A (100)-oriented slab of PdSi (about 11 Å thick, with Al for the outermost Si) was studied in GGA-PBEsol, where its DOS near EF (about ±0.2 eV) equals 0.471 states/eV per atom.

PdPtGeSi (space group Pmc21) was studied in GGA-PBE, where its DOS near EF (about ±0.2 eV) equals 0.259 states/eV per atom.